With r²SCAN+rVV10 shifted to the HSE06 gap, we obtain for rhombohedral At1 Ba2 P1 (space group R-3m) a long-wavelength refractive index of 2.39, a high-frequency dielectric constant of 5.69, a n(589 nm) of 2.79, a static electronic birefringence of 0.001, a 589 nm birefringence of 0.073 and a direct absorption onset at α = 1 μm⁻¹ of 1.99 eV.
With r²SCAN shifted to the HSE06 gap, we obtain for trigonal Cs1 O8 Os1 P2 (space group P-3) a long-wavelength refractive index of 1.87, a high-frequency dielectric constant of 3.50, a n(589 nm) of 1.99, a static electronic birefringence of 0.047, a 589 nm birefringence of 0.144 and a direct absorption onset at α = 1 μm⁻¹ of 2.45 eV.
Calculations on trigonal Br6 Cs1 Ge1 Sc1 (space group P312) with r²SCAN+rVV10 shifted to the HSE06 gap yield a long-wavelength refractive index of 1.91, a high-frequency dielectric constant of 3.63, a n(589 nm) of 1.98, a static electronic birefringence of 0.070, a 589 nm birefringence of 0.100 and an Abbe number of 15.
Calculations on monoclinic Cl2 O16 Rb4 U5 (space group P2_1/c) with r²SCAN shifted to the HSE06 gap yield a long-wavelength refractive index of 1.87, a high-frequency dielectric constant of 3.49, a n(589 nm) of 1.91, a static electronic birefringence of 0.020, a 589 nm birefringence of 0.020 and an Abbe number of 25.
With r²SCAN+rVV10 shifted to the HSE06 gap, we obtain for rhombohedral Cl6 In1 K2 Pm1 (space group R3) a long-wavelength refractive index of 1.73, a high-frequency dielectric constant of 3.01, a n(589 nm) of 1.78, a static electronic birefringence of 0.013, a 589 nm birefringence of 0.011 and an Abbe number of 22.
With r²SCAN+rVV10 shifted to the HSE06 gap, we obtain for orthorhombic Ba2 K1 Pa1 S5 (space group Immm) a long-wavelength refractive index of 2.19, a high-frequency dielectric constant of 4.81, a n(589 nm) of 2.35, a static electronic birefringence of 0.101, a 589 nm birefringence of 0.107 and a direct absorption onset at α = 1 μm⁻¹ of 2.72 eV.
Calculations on trigonal Ag1 Ce1 Cl6 K1 (space group P-31c) with r²SCAN+rVV10 shifted to the HSE06 gap yield a long-wavelength refractive index of 1.86, a high-frequency dielectric constant of 3.46, a n(589 nm) of 2.31, a static electronic birefringence of 0.125, a 589 nm birefringence of 0.595 and a direct absorption onset at α = 1 μm⁻¹ of 2.19 eV.
Calculations on C10H14N2O5 (space group P1) with r²SCAN+rVV10 shifted to the HSE06 gap yield a long-wavelength refractive index of 1.66, a high-frequency dielectric constant of 2.75, a n(589 nm) of 1.69, a static electronic birefringence of 0.259, a 589 nm birefringence of 0.295 and an Abbe number of 32.
Calculations on GdBi2O4At (space group P4/mmm) with r²SCAN shifted to the HSE06 gap yield a long-wavelength refractive index of 2.57, a high-frequency dielectric constant of 6.61, a n(589 nm) of 2.84, a static electronic birefringence of 0.145, a 589 nm birefringence of 0.278 and a direct absorption onset at α = 1 μm⁻¹ of 1.83 eV.
With r²SCAN shifted to the HSE06 gap, we obtain for triclinic Bi3 O10 P2 (space group P-1) a long-wavelength refractive index of 2.52, a high-frequency dielectric constant of 6.36, a n(589 nm) of 2.02, a static electronic birefringence of 0.398, a 589 nm birefringence of 0.686 and a direct absorption onset at α = 1 μm⁻¹ of 1.08 eV.
With r²SCAN shifted to the HSE06 gap, we obtain for HgAu2F8 (space group P4/mcc) a long-wavelength refractive index of 1.71, a high-frequency dielectric constant of 2.94, a n(589 nm) of 1.75, a static electronic birefringence of 0.103, a 589 nm birefringence of 0.113 and an Abbe number of 31.
Calculations on YHBr3 (space group P2/c) with r²SCAN+rVV10 shifted to the HSE06 gap yield a long-wavelength refractive index of 1.77, a high-frequency dielectric constant of 3.12, a n(589 nm) of 1.81, a static electronic birefringence of 0.048, a 589 nm birefringence of 0.052 and an Abbe number of 28.
With r²SCAN+rVV10 shifted to the HSE06 gap, we obtain for BaAg2SiSe2S2 (space group C2) a long-wavelength refractive index of 2.47, a high-frequency dielectric constant of 6.11, a n(589 nm) of 2.64, a static electronic birefringence of 0.147, a 589 nm birefringence of 0.182 and a direct absorption onset at α = 1 μm⁻¹ of 2.88 eV.
With r²SCAN+U shifted to the HSE06 gap, we obtain for gamagarite (Ba2FeV2O8(OH)) a long-wavelength refractive index of 1.99, a high-frequency dielectric constant of 3.97, a n(589 nm) of 2.05, a static electronic birefringence of 0.083, a 589 nm birefringence of 0.092 and an Abbe number of 25.
Calculations on orthorhombic PtC4N2H16Cl6 (space group Immm) with r²SCAN+rVV10 shifted to the HSE06 gap yield a long-wavelength refractive index of 1.71, a high-frequency dielectric constant of 2.91, a n(589 nm) of 1.75, a static electronic birefringence of 0.019, a 589 nm birefringence of 0.026 and an Abbe number of 22.
Calculations on Ba3LaYS6 (space group R-3c) with r²SCAN+rVV10 shifted to the HSE06 gap yield a long-wavelength refractive index of 2.28, a high-frequency dielectric constant of 5.22, a n(589 nm) of 2.41, a static electronic birefringence of 0.086, a 589 nm birefringence of 0.118 and an Abbe number of 13.
Calculations on LiBi3O4I2 (space group Amm2) with r²SCAN shifted to the HSE06 gap + SOC yield a long-wavelength refractive index of 2.51, a high-frequency dielectric constant of 6.28, a n(589 nm) of 2.75, a static electronic birefringence of 0.164, a 589 nm birefringence of 0.266 and a direct absorption onset at α = 1 μm⁻¹ of 2.30 eV.
Calculations on tetragonal Fr3 H5 Pt1 (space group P4/mbm) with r²SCAN+rVV10 shifted to the HSE06 gap yield a long-wavelength refractive index of 1.93, a high-frequency dielectric constant of 3.74, a n(589 nm) of 2.01, a static electronic birefringence of 0.023, a 589 nm birefringence of 0.019 and an Abbe number of 17.
Calculations on orthorhombic Cd1 Gd1 Rb1 Te3 (space group Cmcm) with r²SCAN+rVV10 shifted to the HSE06 gap yield a long-wavelength refractive index of 2.55, a high-frequency dielectric constant of 6.50, a n(589 nm) of 2.84, a static electronic birefringence of 0.143, a 589 nm birefringence of 0.237 and a direct absorption onset at α = 1 μm⁻¹ of 2.47 eV.
With r²SCAN shifted to the HSE06 gap, we obtain for monoclinic Am1 Cs2 F4 O2 (space group C2/m) a long-wavelength refractive index of 1.64, a high-frequency dielectric constant of 2.68, a n(589 nm) of 1.66, a static electronic birefringence of 0.233, a 589 nm birefringence of 0.248 and an Abbe number of 46.
With r²SCAN shifted to the HSE06 gap, we obtain for monoclinic ordered Mg0.25Zn0.75F2 (space group Cm) a long-wavelength refractive index of 1.42, a high-frequency dielectric constant of 2.00, a n(589 nm) of 1.42, a static electronic birefringence of 0.006, a 589 nm birefringence of 0.006 and an Abbe number of 90.
Calculations on trigonal Cl2 Hf1 O6 P2 (space group P-3m1) with r²SCAN+rVV10 shifted to the HSE06 gap yield a long-wavelength refractive index of 1.72, a high-frequency dielectric constant of 2.95, a n(589 nm) of 1.74, a static electronic birefringence of 0.055, a 589 nm birefringence of 0.058 and an Abbe number of 54.
Calculations on C5H11NO5 (space group Cc) with r²SCAN+rVV10 shifted to the HSE06 gap yield a long-wavelength refractive index of 1.57, a high-frequency dielectric constant of 2.47, a n(589 nm) of 1.58, a static electronic birefringence of 0.030, a 589 nm birefringence of 0.031 and an Abbe number of 68.
With r²SCAN shifted to the HSE06 gap, we obtain for Ag3In3SnS8 (space group R-3m) a long-wavelength refractive index of 2.83, a high-frequency dielectric constant of 8.04, a n(589 nm) of 3.03, a static electronic birefringence of 0.003, a 589 nm birefringence of 0.034 and a direct absorption onset at α = 1 μm⁻¹ of 1.14 eV.
With r²SCAN+rVV10 shifted to the HSE06 gap, we obtain for monoclinic Na3 Pu1 Sb2 Se6 (space group C2/m) a long-wavelength refractive index of 2.83, a high-frequency dielectric constant of 7.99, a n(589 nm) of 3.13, a static electronic birefringence of 0.268, a 589 nm birefringence of 0.398 and a direct absorption onset at α = 1 μm⁻¹ of 2.32 eV.
With r²SCAN+rVV10 shifted to the HSE06 gap, we obtain for triclinic C14H12Br2N8O4Pd (space group P-1) a long-wavelength refractive index of 1.87, a high-frequency dielectric constant of 3.48, a n(589 nm) of 1.93, a static electronic birefringence of 0.302, a 589 nm birefringence of 0.332 and a direct absorption onset at α = 1 μm⁻¹ of 2.75 eV.
Calculations on TlMnAuCl6 (space group C2) with r²SCAN+U+rVV10 shifted to the HSE06 gap yield a long-wavelength refractive index of 2.11, a high-frequency dielectric constant of 4.45, a n(589 nm) of 2.16, a static electronic birefringence of 0.387, a 589 nm birefringence of 0.472 and a direct absorption onset at α = 1 μm⁻¹ of 1.72 eV.
With r²SCAN+U shifted to the HSE06 gap, we obtain for tetragonal Ca1 Mg6 O8 V1 (space group P4/mmm) a long-wavelength refractive index of 1.81, a high-frequency dielectric constant of 3.28, a n(589 nm) of 1.84, a static electronic birefringence of 0.044, a 589 nm birefringence of 0.053 and an Abbe number of 40.
With r²SCAN shifted to the HSE06 gap, we obtain for trigonal Ba1 La1 Np1 O6 (space group P-31c) a long-wavelength refractive index of 1.97, a high-frequency dielectric constant of 3.90, a n(589 nm) of 2.03, a static electronic birefringence of 0.148, a 589 nm birefringence of 0.163 and an Abbe number of 21.
Calculations on tetragonal Na3PaF8 (sodium octafluoroprotactinate(V)) (space group I4/mmm) with r²SCAN shifted to the HSE06 gap yield a long-wavelength refractive index of 1.50, a high-frequency dielectric constant of 2.24, a n(589 nm) of 1.51, a static electronic birefringence of 0.000, a 589 nm birefringence of 0.000 and an Abbe number of 58.
Calculations on rhombohedral Bi3 Mg2 O14 Sb3 (space group R-3m) with r²SCAN shifted to the HSE06 gap + SOC yield a long-wavelength refractive index of 2.19, a high-frequency dielectric constant of 4.78, a n(589 nm) of 2.27, a static electronic birefringence of 0.013, a 589 nm birefringence of 0.020 and an Abbe number of 20.
Calculations on monoclinic Fr2 H5 N1 (space group Cm) with r²SCAN shifted to the HSE06 gap yield a long-wavelength refractive index of 1.69, a high-frequency dielectric constant of 2.85, a n(589 nm) of 1.74, a static electronic birefringence of 0.024, a 589 nm birefringence of 0.031 and an Abbe number of 16.